Calculated properties

We ran HSE on triclinic Co1 Ni1 Pd2 Sb8 [#2] and found that its calculated energy gap is 0.0 eV.

When monoclinic Pd1 Si2 [#12] is calculated with PET-MAD-S 1.6 (machine-learned potential), the V/N is 16 A^3/atom.

When orthorhombic As1 Bi1 La2 O4 Te2 [#38] is calculated with r²SCAN, the calculated Eg^dir is 0.791 eV.

When 1T-PtS2 [P-3m1] (+3.38% shear strain between [1-100] and [0001]) is calculated with HSE06+D3, the mean nearest-neighbor separation is 2.369 angstrom, the smallest first-neighbour distance of sulfur is 2.369 angstrom and the maximum distance from S to its first-shell neighbors is 2.373 angstrom.

When orthorhombic Cd1 Hg3 Pb1 Se5 [#44] is calculated with HSE, the calculated Eg^dir is 0.762 eV.

We ran MACE-MPA-0 (machine-learned potential) on Ba2CuCd4Al3 [P-4m2] and found that its E_form is -0.2 eV/atom.

We ran GGA-PBEsol on LaAlO3 [Pm-3m] (on the lattice of LaTiO3) and found that its softest optical mode frequency at q = 0 (negative if unstable) is 34.32 cm⁻¹.

We ran MEAM (force field) on orthorhombic Ni3 Ti2 [#63] (+3% uniaxial strain along [100]) (remark: doubtful: it relaxed to a cell whose proportions differ from the given one's by over 8%) and found that its strain energy is 2.016 meV/atom and its longitudinal stress in uniaxial tension (+) or compression (−) is 1.525 GPa.

When rhombohedral Mg1 O3 Zr1 [#148] is calculated with HSE, the theoretical density is 4.696 g cm⁻³, the mean nearest-neighbor separation is 2.037 angstrom, the lattice parameter along the a axis is 5.328 angstrom, the lattice parameter c is 14.11 angstrom and the mean Mg-site bond distance (CN = 6) is 2.140 angstrom.

We ran GGA-PBEsol on TiRhPtCu [Pmmm] and found that its DOS near EF (about ±0.2 eV) is 0.213 states/eV per atom, its average band velocity magnitude at EF is 4.003 10⁵ m/s, its isotropic shear modulus μ (Hill approximation) is 107.8 GPa, its Young's modulus (Voigt–Reuss–Hill average) is 280.0 GPa, its Voigt-Reuss-Hill Poisson ratio ν_VRH is 0.298 and its isotropic aggregate VP is 5.477 km/s.

When trigonal F6 Hf1 In1 Na1 [#149] (+1% biaxial strain in the (10-10) plane) is calculated with GGA-PBEsol, the electron effective mass m* is 0.72 mₑ.

When Cr3Al4 [I4/mmm] is calculated with DFT-LDA, the DOS near EF (about ±0.2 eV) is 0.551 states/eV per atom, the spin polarization ratio near the Fermi energy is -10.16 % and the highest spin magnetic moment among all atomic sites is 1.589 μB.